Crystal & Symmetry & Case & Functional & Remark & Result \\
\hline
Sr2AgCu & R3m, #160 & - & LDA & doubtful: it includes the strain energy of another functional's geometry & ΔEf -0.11 eV atom⁻¹ \\
Ag2InSnSb2 & R3m, #160 & - & BEEF-vdW & - & atomic volume 27.4 Å³/atom \\
MnPd2Sn & Fm-3m, #225 & - & optB86b-vdW & - & ΔEf -0.38 eV atom⁻¹ \\
RbKAuAs & P2_1/m, #11 & - & optB88-vdW & without LO-TO splitting & ω_max(Γ) 200 cm^-1 \\
FeCu4S4 & I-42m, #121 & [001] axis strained uniaxially by +2% & PBEsol & - & atomic volume 16.1 Å³/atom \\
GeSiS2Se2 & C2, #5 & - & PBEsol & - & atomic volume 24.4 Å³/atom \\
Pt3B2 & R-3c, #167 & - & PET-OMAD-S (machine-learned potential) & - & bulk modulus B0 256 GPa \\
Zn2PBr & I-42d & - & TASK & doubtful & hole eff. mass (directional harmonic avg.) 0.773 m_0 \\